Relaxed structures from a DFT study of N on As's site at the As core of the 90° Shockley partial in BAs (F-43m)

They can include metastable forms and reference structures, such as a clean host or a free molecule. Learned potentials proposed many of the starting structures, and made any amorphous part.

The defect in the dipole's cell (As287B288N, charge -1, net moment 1 μB), relaxed in r2SCAN:
576
Lattice="16.5858 -16.6472 0.0114 18.557 16.6472 -0.0169 0 0 13.5337" pbc="T T T"
As 17.33 -14.204 0.023
B 19.242 -13.493 0.023
As 13.286 -11.446 0.016
As 19.155 -11.421 0.017
B 15.239 -10.739 0.018
B 21.072 -10.699 0.012
As 9.282 -8.685 0.016
As 15.206 -8.655 0.014
As 21.043 -8.646 0.009
B 17.166 -7.964 0.013
As 17.186 -5.887 0.014
As 22.99 -5.913 0.002
B 24.936 -5.26 0.021
B 7.256 -5.171 0.01
B 13.266 -5.174 0.01
B 19.152 -5.201 0.009
As 7.189 -3.078 0.003
As 13.347 -3.086 0.012
B 3.209 -2.429 0.023
B 15.364 -2.414 0.013
As 15.578 -0.339 0.027
B 17.565 0.349 0.011
B 0.987 0.354 0.033
As 17.794 2.422 0.013
As 29.991 2.364 0.012
As 6.492 2.494 0.006
As 12.062 2.561 0.025
B 25.827 2.994 0.016
B 19.786 3.111 0.01
B 31.933 3.122 0.008
B 13.999 3.181 0.011
As 25.849 5.118 0.007
As 14.074 5.231 0.009
As 19.889 5.188 0.009
B 27.839 5.836 0.002
B 16.018 5.905 0.007
B 21.874 5.866 0.01
As 16.049 7.966 0.005
As 21.905 7.954 0.007
B 12.188 8.641 0.007
B 23.875 8.649 0.009
B 17.991 8.66 0.003
As 12.179 10.673 0.022
As 17.971 10.732 0
As 23.858 10.748 0.003
B 14.094 11.38 -0.009
B 19.91 11.43 0.001
As 19.831 13.508 0
B 26.9 -2.602 0.089
As 2.989 -0.337 0.065
B 6.743 0.397 0.078
As 27.182 -0.603 0.331
B 11.604 0.576 0.299
B 9.951 0.57 0.993
As 9.326 2.548 1.526
B 10.282 -5.124 1.65
As 10.306 -3.005 1.591
As 29.464 -0.548 1.592
B 7.362 5.974 1.643
As 14.408 -14.217 1.709
B 16.334 -13.501 1.713
As 16.239 -11.428 1.708
As 22.041 -11.393 1.694
B 12.258 -10.785 1.707
B 18.175 -10.729 1.707
As 12.239 -8.673 1.699
As 18.141 -8.657 1.704
As 23.931 -8.643 1.679
B 8.291 -7.968 1.708
B 14.215 -7.968 1.707
B 20.083 -7.958 1.702
B 25.871 -7.993 1.696
As 25.871 -5.967 1.707
As 14.235 -5.872 1.707
As 20.103 -5.894 1.702
As 8.29 -5.841 1.697
B 27.805 -5.329 1.74
B 16.221 -5.192 1.707
B 22.053 -5.215 1.697
As 4.239 -3.104 1.718
As 16.315 -3.113 1.706
As 22.132 -3.15 1.696
B 29.692 -2.574 1.696
B 24.078 -2.492 1.68
B 6.196 -2.365 1.73
B 18.316 -2.428 1.696
B 12.392 -2.35 1.685
As 18.497 -0.355 1.696
As 24.256 -0.419 1.69
B 20.503 0.329 1.678
B 33.23 0.343 1.683
B 14.697 0.367 1.729
As 14.899 2.443 1.705
As 20.751 2.399 1.692
As 3.641 2.456 1.708
B 22.79 3.048 1.691
B 28.873 2.972 1.701
B 16.863 3.125 1.705
B 5.518 3.198 1.689
B 11.174 3.319 1.682
As 22.863 5.147 1.694
As 28.83 5.111 1.694
As 16.963 5.197 1.7
As 11.198 5.325 1.688
B 24.862 5.82 1.711
B 13.139 5.941 1.697
B 18.927 5.887 1.699
As 24.878 7.945 1.699
As 13.154 7.975 1.701
As 18.963 7.964 1.697
B 15.085 8.661 1.695
B 20.923 8.656 1.697
As 15.066 10.717 1.693
As 20.907 10.742 1.695
B 16.987 11.42 1.69
B 22.861 11.454 1.695
As 16.9 13.488 1.68
B 18.816 14.199 1.685
As 18.614 16.291 1.695
As 27.801 -3.311 1.776
As 12.73 -0.277 1.77
B 3.964 0.376 1.769
As 26.745 2.3 1.754
As 6.033 -0.264 1.868
B 26.217 0.272 1.876
As 9.846 -0.233 3.029
B 8.348 3.284 3.249
B 9.406 -2.296 3.291
B 30.288 0.304 3.329
As 8.329 5.306 3.314
As 17.333 -14.204 3.405
B 19.243 -13.49 3.407
As 13.285 -11.45 3.397
As 19.154 -11.423 3.399
B 15.239 -10.742 3.398
B 21.073 -10.716 3.393
As 9.281 -8.687 3.397
As 15.207 -8.659 3.396
As 21.041 -8.659 3.392
B 11.251 -7.954 3.386
B 17.166 -7.966 3.396
B 22.971 -7.973 3.379
As 17.189 -5.89 3.396
As 22.978 -5.932 3.39
As 11.26 -5.834 3.369
B 24.917 -5.3 3.394
B 13.257 -5.158 3.399
B 19.152 -5.199 3.395
B 7.307 -5.112 3.397
As 24.944 -3.278 3.403
As 30.634 -3.206 3.404
As 13.321 -3.061 3.408
As 19.245 -3.128 3.394
As 7.295 -2.973 3.393
B 3.189 -2.434 3.401
B 15.36 -2.406 3.406
B 21.209 -2.444 3.393
As 21.382 -0.373 3.387
As 32.299 -0.379 3.357
As 2.969 -0.34 3.415
As 15.561 -0.333 3.442
B 17.572 0.348 3.413
B 23.344 0.277 3.388
B 0.993 0.355 3.392
B 11.788 0.404 3.444
As 23.726 2.34 3.418
As 17.801 2.421 3.395
As 29.975 2.375 3.376
As 12.022 2.494 3.373
As 6.469 2.561 3.395
B 13.974 3.146 3.393
B 19.796 3.106 3.389
B 31.929 3.117 3.378
As 25.846 5.114 3.427
As 14.06 5.212 3.389
As 19.896 5.186 3.388
B 27.84 5.832 3.393
B 16.009 5.893 3.389
B 21.884 5.86 3.388
B 10.248 5.979 3.377
As 10.249 8.001 3.388
As 16.042 7.958 3.387
As 21.915 7.959 3.386
B 12.193 8.641 3.399
B 17.985 8.655 3.387
B 23.89 8.665 3.388
As 12.187 10.671 3.413
As 17.966 10.727 3.384
As 23.885 10.78 3.383
B 14.099 11.387 3.394
B 19.903 11.426 3.384
As 19.816 13.501 3.38
B 15.933 14.182 3.378
B 26.853 -2.608 3.468
B 25.818 2.992 3.462
As 26.658 -0.603 3.676
B 6.924 0.565 3.695
B 8.569 0.561 4.403
As 9.187 2.529 4.928
As 10.294 -3.005 5.04
As 24.282 -0.539 5.019
B 7.37 5.963 5.032
As 14.398 -14.22 5.092
B 16.329 -13.506 5.096
As 16.235 -11.432 5.093
As 22.039 -11.384 5.092
B 12.282 -10.752 5.088
B 18.172 -10.733 5.092
As 12.254 -8.656 5.079
As 18.137 -8.662 5.089
As 23.936 -8.644 5.067
B 8.288 -7.972 5.089
B 14.224 -7.959 5.086
B 20.077 -7.967 5.085
B 25.871 -7.975 5.088
As 14.242 -5.871 5.085
As 20.094 -5.906 5.088
As 25.872 -5.947 5.095
As 8.29 -5.848 5.085
B 27.809 -5.303 5.115
B 16.226 -5.192 5.088
B 22.037 -5.232 5.084
B 10.275 -5.126 5.066
As 27.794 -3.274 5.14
As 22.108 -3.182 5.092
As 4.219 -3.123 5.084
As 16.323 -3.116 5.094
B 24.036 -2.549 5.118
B 29.657 -2.504 5.085
B 6.155 -2.368 5.082
B 18.32 -2.426 5.095
B 12.343 -2.345 5.12
As 18.503 -0.353 5.097
As 29.503 -0.409 5.055
B 20.481 0.335 5.084
B 33.237 0.343 5.059
B 3.844 0.372 5.121
B 14.58 0.373 5.146
As 26.988 2.327 5.143
As 14.884 2.441 5.092
As 20.735 2.405 5.089
As 3.638 2.462 5.089
B 16.859 3.12 5.084
B 22.758 3.067 5.095
B 28.954 3.077 5.091
B 5.522 3.218 5.092
B 11.124 3.19 5.063
As 16.961 5.195 5.081
As 22.852 5.158 5.09
As 28.88 5.166 5.081
As 11.17 5.253 5.069
B 24.847 5.843 5.096
B 13.118 5.906 5.082
B 18.927 5.883 5.079
As 13.142 7.954 5.088
As 18.962 7.96 5.077
As 24.872 7.954 5.084
B 15.08 8.643 5.081
B 20.922 8.65 5.077
As 15.068 10.698 5.079
As 20.902 10.735 5.074
B 16.987 11.417 5.077
B 22.854 11.441 5.074
As 16.908 13.489 5.076
B 18.826 14.199 5.078
As 18.637 16.293 5.07
As 5.797 -0.284 5.174
As 12.499 -0.254 5.242
B 27.55 0.292 5.258
As 8.675 -0.263 6.407
B 9.136 -2.327 6.665
B 23.422 0.239 6.746
B 30.415 0.299 6.727
B 8.346 3.266 6.663
As 8.321 5.295 6.72
As 17.332 -14.204 6.792
B 19.243 -13.493 6.791
As 13.288 -11.443 6.783
As 19.156 -11.421 6.784
B 15.241 -10.737 6.786
B 21.072 -10.698 6.779
As 9.281 -8.686 6.782
As 15.207 -8.654 6.782
As 21.044 -8.645 6.778
B 11.255 -7.966 6.768
B 17.166 -7.963 6.782
B 22.978 -7.956 6.763
As 11.272 -5.856 6.751
As 17.186 -5.886 6.782
As 22.99 -5.911 6.776
B 24.938 -5.259 6.787
B 7.256 -5.172 6.776
B 13.266 -5.174 6.775
B 19.151 -5.2 6.782
As 30.605 -3.218 6.778
As 7.189 -3.078 6.769
As 13.346 -3.086 6.777
As 19.26 -3.129 6.798
B 3.211 -2.429 6.792
B 15.362 -2.414 6.778
B 21.251 -2.447 6.802
As 21.412 -0.381 6.765
As 32.354 -0.375 6.756
As 2.992 -0.337 6.836
As 15.575 -0.339 6.791
B 17.56 0.349 6.775
B 0.993 0.355 6.805
B 6.742 0.397 6.845
As 23.745 2.324 6.772
As 17.792 2.422 6.778
As 29.999 2.37 6.782
As 6.492 2.494 6.774
As 12.062 2.56 6.792
B 25.822 2.984 6.792
B 19.783 3.112 6.776
B 31.939 3.126 6.777
B 14 3.18 6.777
As 25.846 5.112 6.777
As 14.074 5.23 6.776
As 19.888 5.188 6.774
B 27.838 5.835 6.769
B 16.018 5.904 6.773
B 21.873 5.866 6.776
B 10.242 5.973 6.762
As 10.24 8.015 6.776
As 16.05 7.965 6.773
As 21.905 7.954 6.772
B 12.187 8.646 6.781
B 23.874 8.649 6.775
B 17.992 8.659 6.77
As 12.178 10.681 6.793
As 17.972 10.731 6.768
As 23.858 10.748 6.769
B 14.096 11.38 6.764
B 19.911 11.43 6.768
As 19.832 13.508 6.769
B 15.918 14.18 6.771
As 24.97 -3.226 6.872
B 26.898 -2.595 6.853
As 27.16 -0.596 7.109
B 11.604 0.576 7.065
B 9.951 0.569 7.759
As 29.455 -0.542 8.313
As 9.327 2.547 8.293
B 10.281 -5.125 8.416
As 10.305 -3.005 8.357
B 7.365 5.983 8.414
As 14.41 -14.215 8.478
B 16.336 -13.499 8.481
As 16.24 -11.427 8.476
As 22.044 -11.386 8.462
B 12.256 -10.785 8.473
B 18.176 -10.727 8.475
As 12.237 -8.673 8.466
As 18.142 -8.657 8.473
As 23.934 -8.63 8.451
B 8.29 -7.968 8.474
B 14.213 -7.969 8.474
B 20.083 -7.956 8.47
B 25.857 -7.947 8.493
As 14.231 -5.874 8.474
As 20.098 -5.897 8.472
As 25.851 -5.89 8.508
As 8.29 -5.841 8.463
B 27.799 -5.315 8.507
B 16.215 -5.193 8.474
B 22.042 -5.219 8.472
As 22.174 -3.17 8.523
As 4.241 -3.104 8.485
As 16.3 -3.114 8.477
B 29.639 -2.568 8.488
B 6.198 -2.364 8.497
B 12.39 -2.351 8.45
B 18.29 -2.428 8.473
As 24.239 -0.479 8.494
As 18.47 -0.353 8.471
As 12.729 -0.279 8.536
B 20.459 0.335 8.451
B 33.231 0.346 8.456
B 3.966 0.378 8.538
B 14.696 0.366 8.495
As 26.738 2.292 8.531
As 14.899 2.442 8.471
As 20.736 2.404 8.464
As 3.644 2.459 8.476
B 28.873 2.974 8.469
B 16.862 3.125 8.471
B 22.775 3.066 8.464
B 5.52 3.202 8.457
B 11.176 3.315 8.452
As 28.827 5.112 8.46
As 16.963 5.197 8.466
As 22.856 5.157 8.465
As 11.2 5.321 8.461
B 24.858 5.822 8.478
B 13.14 5.94 8.465
B 18.926 5.889 8.465
As 24.877 7.946 8.466
As 13.155 7.976 8.47
As 18.963 7.965 8.463
B 15.087 8.66 8.464
B 20.923 8.658 8.463
As 15.066 10.715 8.463
As 20.908 10.743 8.462
B 16.988 11.42 8.46
B 22.862 11.454 8.462
As 16.908 13.487 8.456
B 18.822 14.2 8.459
As 18.617 16.292 8.468
As 27.711 -3.298 8.577
As 6.034 -0.264 8.636
B 26.18 0.262 8.667
B 24.204 -2.639 8.762
As 9.846 -0.234 9.796
B 8.35 3.285 10.016
B 23.004 -7.927 10.146
As 11.258 -5.835 10.136
B 9.406 -2.297 10.058
As 21.346 -0.378 10.144
As 32.272 -0.381 10.114
B 23.3 0.293 10.115
B 30.236 0.306 10.082
As 29.968 2.378 10.141
As 12.024 2.488 10.14
B 31.927 3.115 10.144
As 8.33 5.308 10.081
B 10.246 5.985 10.144
As 23.886 10.781 10.15
As 19.823 13.502 10.148
B 15.92 14.183 10.142
As 17.337 -14.199 10.173
B 19.248 -13.483 10.175
As 13.282 -11.451 10.163
As 19.161 -11.412 10.166
B 15.237 -10.743 10.165
B 21.084 -10.698 10.16
As 9.279 -8.688 10.164
As 15.204 -8.661 10.163
As 21.059 -8.631 10.158
B 11.25 -7.956 10.153
B 17.163 -7.968 10.163
As 17.182 -5.893 10.163
As 23.015 -5.859 10.157
B 13.254 -5.159 10.166
B 19.142 -5.203 10.161
B 7.308 -5.112 10.164
B 24.915 -4.956 10.167
N 24.936 -3.279 10.179
As 30.615 -3.204 10.167
As 13.313 -3.062 10.176
As 19.225 -3.133 10.16
As 7.296 -2.973 10.16
B 26.479 -2.735 10.249
B 21.184 -2.456 10.158
B 3.193 -2.433 10.168
B 15.345 -2.407 10.175
As 2.97 -0.339 10.184
As 15.551 -0.333 10.213
B 0.994 0.358 10.162
B 11.79 0.4 10.211
B 17.556 0.351 10.184
As 23.711 2.349 10.179
As 17.795 2.424 10.164
As 6.47 2.562 10.162
B 25.81 2.993 10.229
B 13.975 3.145 10.16
B 19.787 3.113 10.157
As 25.842 5.116 10.193
As 14.062 5.21 10.156
As 19.892 5.191 10.156
B 27.837 5.831 10.16
B 16.011 5.892 10.157
B 21.879 5.872 10.155
As 10.245 8.012 10.155
As 16.044 7.957 10.154
As 21.913 7.965 10.153
B 12.191 8.645 10.164
B 17.987 8.654 10.154
B 23.89 8.667 10.155
As 12.18 10.676 10.18
As 17.968 10.726 10.151
B 14.092 11.388 10.159
B 19.905 11.426 10.151
As 26.463 -0.65 10.517
B 6.925 0.566 10.462
B 8.57 0.561 11.17
B 24.164 -2.707 11.553
As 24.243 -0.627 11.645
As 9.188 2.528 11.694
As 12.251 -8.659 11.846
As 23.938 -8.634 11.829
B 25.856 -7.935 11.827
As 25.853 -5.879 11.833
B 22.027 -5.243 11.842
B 10.275 -5.126 11.834
As 22.15 -3.209 11.794
As 10.293 -3.005 11.809
B 29.595 -2.504 11.813
B 6.156 -2.368 11.85
As 29.459 -0.416 11.812
B 20.475 0.34 11.844
B 33.214 0.343 11.819
B 22.751 3.084 11.85
B 11.126 3.186 11.827
As 11.172 5.248 11.829
As 16.961 5.196 11.85
As 28.874 5.161 11.847
B 13.119 5.905 11.846
B 18.926 5.885 11.848
B 7.372 5.969 11.796
As 18.963 7.961 11.846
B 15.081 8.642 11.845
B 20.922 8.652 11.846
As 15.066 10.698 11.842
As 20.903 10.736 11.842
B 16.986 11.418 11.841
B 22.855 11.441 11.841
As 16.909 13.491 11.835
B 18.826 14.2 11.839
As 18.625 16.293 11.831
As 14.393 -14.22 11.857
B 16.327 -13.507 11.862
As 16.234 -11.432 11.859
As 22.041 -11.379 11.858
B 12.278 -10.756 11.855
B 18.172 -10.732 11.858
As 18.137 -8.663 11.854
B 8.288 -7.971 11.857
B 14.221 -7.961 11.853
B 20.077 -7.966 11.85
As 14.239 -5.873 11.852
As 20.089 -5.91 11.85
As 8.29 -5.847 11.852
B 27.804 -5.307 11.887
B 16.221 -5.193 11.854
As 27.709 -3.287 11.876
As 4.221 -3.123 11.852
As 16.311 -3.117 11.857
B 18.301 -2.427 11.853
B 12.341 -2.345 11.89
As 18.495 -0.353 11.863
As 5.799 -0.284 11.94
B 3.846 0.374 11.888
B 14.577 0.373 11.917
As 26.977 2.316 11.903
As 14.883 2.441 11.861
As 20.731 2.41 11.852
As 3.64 2.465 11.856
B 16.857 3.121 11.854
B 28.946 3.069 11.856
B 5.523 3.221 11.858
As 22.849 5.17 11.851
B 24.847 5.848 11.862
As 13.144 7.953 11.851
As 24.872 7.958 11.851
As 12.497 -0.255 12.011
B 27.493 0.255 12.029
As 8.676 -0.263 13.174
B 9.136 -2.327 13.433
B 8.346 3.266 13.427
B 11.256 -7.966 13.535
B 22.978 -7.958 13.527
As 11.272 -5.856 13.519
As 24.971 -3.224 13.486
As 30.597 -3.218 13.511
As 19.264 -3.129 13.529
B 21.261 -2.452 13.51
As 21.444 -0.386 13.495
As 32.334 -0.376 13.519
B 23.487 0.254 13.459
B 30.382 0.289 13.498
As 23.76 2.338 13.498
As 8.32 5.295 13.482
B 10.242 5.972 13.51
As 10.24 8.012 13.513
B 15.91 14.18 13.513
